DFT results

Within r²SCAN + T-matrix and Boltzmann transport, the Ta interstitial in 3C-carborundum (F-43m) (charge state +3, free-carrier scattering neglected, defect concentration 1 × 10²⁰ cm⁻³) (remark: this method missed its lab check on dopants that give free carriers; the defect's scattering is probably a little low) is found to have an average defect scattering rate of 2 THz phonons from the force-constant difference alone of 1.7 ns⁻¹, an average defect scattering rate of 3 THz phonons from the force-constant difference alone of 27 ns⁻¹, an average defect scattering rate of 4 THz phonons from the force-constant difference alone of 260 ns⁻¹, an average defect scattering rate of 6 THz phonons from the force-constant difference alone of 43 ns⁻¹, an average defect scattering rate of 8 THz phonons from the force-constant difference alone of 180 ns⁻¹ and an average defect scattering rate of 12 THz phonons from the force-constant difference alone of 180 ns⁻¹.
Within r²SCAN + T-matrix and Boltzmann transport, a substitutional B impurity at the In site in zinc-blende indium monophosphide (uncharged defects, concentration 1×10^20 cm^-3) (remark: this method missed its lab check) is found to have an average defect scattering rate of 0.5 THz phonons from the force-constant difference alone of 0.041 ns⁻¹, an average defect scattering rate of 1 THz phonons from the force-constant difference alone of 1.0 ns⁻¹, an average defect scattering rate of 1.5 THz phonons from the force-constant difference alone of 11 ns⁻¹, an average defect scattering rate of 2 THz phonons from the force-constant difference alone of 46 ns⁻¹ and an average defect scattering rate of 3 THz phonons from the force-constant difference alone of 66 ns⁻¹.
A substitutional Zn impurity at the Mg site in magnesium monoxide (Fm-3m) (uncharged defects, concentration 1×10^20 cm^-3) was studied in PBEsol (partly with r²SCAN force constants) + T-matrix and Boltzmann transport (remark: the same calculation in r2SCAN missed its lab check), where its average defect scattering rate of 2 THz phonons from the force-constant difference alone equals 0.023 ns⁻¹, its average defect scattering rate of 3 THz phonons from the force-constant difference alone equals 0.11 ns⁻¹, its average defect scattering rate of 4 THz phonons from the force-constant difference alone equals 0.36 ns⁻¹, its average defect scattering rate of 6 THz phonons from the force-constant difference alone equals 2.5 ns⁻¹, its average defect scattering rate of 8 THz phonons from the force-constant difference alone equals 32 ns⁻¹ and its average defect scattering rate of 12 THz phonons from the force-constant difference alone equals 16 ns⁻¹.
The Fe interstitial in β-trisilicon tetranitride (charge state +1, 3 unpaired electrons, free-carrier scattering neglected, defect concentration 1 × 10²⁰ cm⁻³) was studied in HSE06 (partly with r²SCAN force constants) + T-matrix and Boltzmann transport (remark: the same calculation in r2SCAN missed its lab check on dopants that give free carriers; the defect's scattering is probably a little low; leaves out scattering by the defect's spin or reorientation; this method makes the pure crystal's conductivity far too high), where its average defect scattering rate of 2 THz phonons from the force-constant difference alone equals 0.25 ns⁻¹, its average defect scattering rate of 3 THz phonons from the force-constant difference alone equals 3.5 ns⁻¹, its average defect scattering rate of 4 THz phonons from the force-constant difference alone equals 2.8 ns⁻¹, its average defect scattering rate of 6 THz phonons from the force-constant difference alone equals 7.3 ns⁻¹, its average defect scattering rate of 8 THz phonons from the force-constant difference alone equals 13 ns⁻¹ and its average defect scattering rate of 12 THz phonons from the force-constant difference alone equals 22 ns⁻¹.
Within PBEsol (partly with r²SCAN force constants) + T-matrix and Boltzmann transport, the Li interstitial in alpha-beryllium monoxide (charge state +1, free-carrier scattering neglected, defect concentration 1 × 10²⁰ cm⁻³) (remark: the same calculation in r2SCAN missed its lab check on dopants that give free carriers; the defect's scattering is probably a little low) is found to have an average defect scattering rate of 3 THz phonons from the force-constant difference alone of 0.092 ns⁻¹, an average defect scattering rate of 4 THz phonons from the force-constant difference alone of 0.32 ns⁻¹, an average defect scattering rate of 6 THz phonons from the force-constant difference alone of 1.7 ns⁻¹, an average defect scattering rate of 8 THz phonons from the force-constant difference alone of 5.8 ns⁻¹, an average defect scattering rate of 12 THz phonons from the force-constant difference alone of 51 ns⁻¹ and an average defect scattering rate of 16 THz phonons from the force-constant difference alone of 87 ns⁻¹.
Within HSE06 (partly with r²SCAN force constants) + T-matrix and Boltzmann transport, Te on a lattice site in diamond-cubic germanium (charge state +2, free-carrier scattering neglected, defect concentration 1 × 10²⁰ cm⁻³) (remark: the same calculation in r2SCAN missed its lab check on dopants that give free carriers; from a small supercell, whose images affect the defect strongly) is found to have an average defect scattering rate of 0.5 THz phonons from the force-constant difference alone of 0.010 ns⁻¹, an average defect scattering rate of 1 THz phonons from the force-constant difference alone of 0.19 ns⁻¹, an average defect scattering rate of 1.5 THz phonons from the force-constant difference alone of 1.4 ns⁻¹, an average defect scattering rate of 2 THz phonons from the force-constant difference alone of 15 ns⁻¹, an average defect scattering rate of 3 THz phonons from the force-constant difference alone of 14 ns⁻¹ and an average defect scattering rate of 4 THz phonons from the force-constant difference alone of 6.0 ns⁻¹.
The Fe interstitial in diamond (carbon) (charge state 0, 2 unpaired spins, defect concentration 1e20 cm⁻³) was studied in HSE06 (partly with r²SCAN force constants) + T-matrix and Boltzmann transport (remark: the same calculation in r2SCAN missed its lab check; leaves out scattering by the defect's spin or reorientation; from a small supercell, whose images affect the defect strongly), where its average defect scattering rate of 4 THz phonons from the force-constant difference alone equals 2.8 ns⁻¹, its average defect scattering rate of 6 THz phonons from the force-constant difference alone equals 22 ns⁻¹, its average defect scattering rate of 8 THz phonons from the force-constant difference alone equals 120 ns⁻¹, its average defect scattering rate of 12 THz phonons from the force-constant difference alone equals 220 ns⁻¹, its average defect scattering rate of 16 THz phonons from the force-constant difference alone equals 200 ns⁻¹ and its average defect scattering rate of 24 THz phonons from the force-constant difference alone equals 190 ns⁻¹.
Cr on Ga's site in ZnInGaO4 (R3m) (ordered model, charge +1, 2 unpaired electrons, no free-carrier scattering, 1e20 defects/cm³) was studied in HSE06 (partly with r²SCAN force constants) + T-matrix and Boltzmann transport (remark: the same calculation in r2SCAN missed its lab check on dopants that give free carriers; the defect's scattering is probably a little low; leaves out scattering by the defect's spin or reorientation; the real, disordered material conducts heat much less well), where its average defect scattering rate of 0.5 THz phonons from the force-constant difference alone equals 0.0049 ns⁻¹, its average defect scattering rate of 1 THz phonons from the force-constant difference alone equals 0.064 ns⁻¹, its average defect scattering rate of 1.5 THz phonons from the force-constant difference alone equals 0.29 ns⁻¹, its average defect scattering rate of 2 THz phonons from the force-constant difference alone equals 1.1 ns⁻¹, its average defect scattering rate of 3 THz phonons from the force-constant difference alone equals 19 ns⁻¹ and its average defect scattering rate of 4 THz phonons from the force-constant difference alone equals 15 ns⁻¹.
Within r²SCAN + T-matrix and Boltzmann transport, a substitutional O impurity at the N site in cubic boron nitride (charge state +1, free-carrier scattering neglected, defect concentration 1 × 10²⁰ cm⁻³) (remark: this method missed its lab check on dopants that give free carriers; the defect's scattering is probably a little low) is found to have an average defect scattering rate of 3 THz phonons from the force-constant difference alone of 0.018 ns⁻¹, an average defect scattering rate of 4 THz phonons from the force-constant difference alone of 0.060 ns⁻¹, an average defect scattering rate of 6 THz phonons from the force-constant difference alone of 0.35 ns⁻¹, an average defect scattering rate of 8 THz phonons from the force-constant difference alone of 1.3 ns⁻¹, an average defect scattering rate of 12 THz phonons from the force-constant difference alone of 11 ns⁻¹ and an average defect scattering rate of 16 THz phonons from the force-constant difference alone of 60 ns⁻¹.
Within r²SCAN + T-matrix and Boltzmann transport, F on O's site in bixbyite In2O3 (Ia-3) (charge +1, no free-carrier scattering, 1e20 defects/cm³) (remark: this method missed its lab check on dopants that give free carriers; the defect's scattering is probably a little low; the change in the bonds probably reaches beyond the atoms calculated) is found to have an average defect scattering rate of 0.5 THz phonons from the force-constant difference alone of 0.0036 ns⁻¹, an average defect scattering rate of 1 THz phonons from the force-constant difference alone of 0.068 ns⁻¹, an average defect scattering rate of 1.5 THz phonons from the force-constant difference alone of 0.41 ns⁻¹, an average defect scattering rate of 2 THz phonons from the force-constant difference alone of 1.6 ns⁻¹, an average defect scattering rate of 3 THz phonons from the force-constant difference alone of 11 ns⁻¹ and an average defect scattering rate of 4 THz phonons from the force-constant difference alone of 16 ns⁻¹.
Zr on Ga's site in β-Ga2O3 (C2/m) (octahedral Ga site, charge +1, no free-carrier scattering, 1e20 defects/cm³) was studied in r²SCAN + T-matrix and Boltzmann transport (remark: this method missed its lab check on dopants that give free carriers; the defect's scattering is probably a little low; the longest shear waves are probably too slow), where its average defect scattering rate of 1 THz phonons from the force-constant difference alone equals 0.14 ns⁻¹.
Within r²SCAN + T-matrix and Boltzmann transport, the Cu interstitial in zinc-blende gallium monophosphide (F-43m) (charge state +1, free-carrier scattering neglected, defect concentration 1 × 10²⁰ cm⁻³) (remark: this method missed its lab check on dopants that give free carriers; the defect's scattering is probably a little low) is found to have an average defect scattering rate of 0.5 THz phonons from the force-constant difference alone of 0.0050 ns⁻¹, an average defect scattering rate of 1 THz phonons from the force-constant difference alone of 0.10 ns⁻¹, an average defect scattering rate of 1.5 THz phonons from the force-constant difference alone of 0.83 ns⁻¹, an average defect scattering rate of 2 THz phonons from the force-constant difference alone of 6.8 ns⁻¹ and an average defect scattering rate of 3 THz phonons from the force-constant difference alone of 35 ns⁻¹.